Computed values

Compound	Symmetry	Functional	Result
BaAl2S4	Cccm	r2SCAN+rVV10	single-axis rms displacement u_rms (Ba, 0 K) 0.042 Å; single-axis rms displacement u_rms (Al, 0 K) 0.053 Å; single-axis rms displacement u_rms (S, 0 K) 0.054 Å
Ni3Mo2O11Te	C2/m	r2SCAN+U	single-axis rms displacement u_rms (Ni, 0 K) 0.040 Å; single-axis rms displacement u_rms (Mo, 0 K) 0.032 Å; single-axis rms displacement u_rms (Te, 0 K) 0.033 Å; single-axis rms displacement u_rms (O, 0 K) 0.057 Å
lanthanum hypophosphite	P-1	r2SCAN	single-axis rms displacement u_rms (La, 0 K) 0.036 Å; single-axis rms displacement u_rms (H, 0 K) 0.143 Å; single-axis rms displacement u_rms (P, 0 K) 0.055 Å; single-axis rms displacement u_rms (O, 0 K) 0.069 Å
Ni3Ba2O8	C2/m	r2SCAN+U	single-axis rms displacement u_rms (Ba, 0 K) 0.036 Å; single-axis rms displacement u_rms (Ni, 0 K) 0.035 Å; single-axis rms displacement u_rms (O, 0 K) 0.055 Å
Sn4As3	R-3m	r2SCAN+rVV10	single-axis rms displacement u_rms (Sn, 0 K) 0.042 Å; single-axis rms displacement u_rms (As, 0 K) 0.044 Å
Ba4OI6	P6_3mc	r2SCAN+rVV10	single-axis rms displacement u_rms (Ba, 0 K) 0.043 Å; single-axis rms displacement u_rms (O, 0 K) 0.065 Å; single-axis rms displacement u_rms (I, 0 K) 0.048 Å
Cu7Al	Fm-3m	r2SCAN	single-axis rms displacement u_rms (Cu, 0 K) 0.043 Å; single-axis rms displacement u_rms (Al, 0 K) 0.050 Å
VUO5	Pbcm	r2SCAN+U	single-axis rms displacement u_rms (U, 0 K) 0.025 Å; single-axis rms displacement u_rms (V, 0 K) 0.040 Å; single-axis rms displacement u_rms (O, 0 K) 0.061 Å
MnInAlS4	I-4	r2SCAN	single-axis rms displacement u_rms (Mn, 0 K) 0.051 Å; single-axis rms displacement u_rms (In, 0 K) 0.042 Å; single-axis rms displacement u_rms (Al, 0 K) 0.053 Å; single-axis rms displacement u_rms (S, 0 K) 0.054 Å
AlRu2Y2	Immm	r2SCAN	single-axis rms displacement u_rms (Y, 0 K) 0.041 Å; single-axis rms displacement u_rms (Ru, 0 K) 0.041 Å; single-axis rms displacement u_rms (Al, 0 K) 0.053 Å
Sn3Zn2O8	P6_3mc	r2SCAN	single-axis rms displacement u_rms (Zn, 0 K) 0.042 Å; single-axis rms displacement u_rms (Sn, 0 K) 0.031 Å; single-axis rms displacement u_rms (O, 0 K) 0.053 Å
boron phosphide	R-3m	r2SCAN	single-axis rms displacement u_rms (B, 0 K) 0.052 Å; single-axis rms displacement u_rms (P, 0 K) 0.040 Å
MnNaAs	P4/nmm	r2SCAN	single-axis rms displacement u_rms (Na, 0 K) 0.073 Å; single-axis rms displacement u_rms (Mn, 0 K) 0.046 Å; single-axis rms displacement u_rms (As, 0 K) 0.043 Å
NbLi4KO5	P-1	r2SCAN	single-axis rms displacement u_rms (K, 0 K) 0.063 Å; single-axis rms displacement u_rms (Li, 0 K) 0.077 Å; single-axis rms displacement u_rms (Nb, 0 K) 0.033 Å; single-axis rms displacement u_rms (O, 0 K) 0.058 Å
ThCr2Si2-type Pd2LaAs2	-	r2SCAN	single-axis rms displacement u_rms (La, 0 K) 0.037 Å; single-axis rms displacement u_rms (Pd, 0 K) 0.049 Å; single-axis rms displacement u_rms (As, 0 K) 0.044 Å
MoV2CrO6	R3	r2SCAN+U	single-axis rms displacement u_rms (Cr, 0 K) 0.036 Å; single-axis rms displacement u_rms (V, 0 K) 0.037 Å; single-axis rms displacement u_rms (Mo, 0 K) 0.031 Å; single-axis rms displacement u_rms (O, 0 K) 0.052 Å